- Ba<sub>2</sub>MnZnO<sub>2</sub>SeS (space group P3m1, #156): r2SCAN mean atomic volume 22.7 Å³ per atom